Simulation summary

Compound & Space group & System & Method & Calculated band gap [eV] \\
\hline
intermetallic NbPd$_{3}$ & I4/mmm, No. 139 & with the lattice vectors of NbNi$_{3}$ & PBEsol & 0.00 \\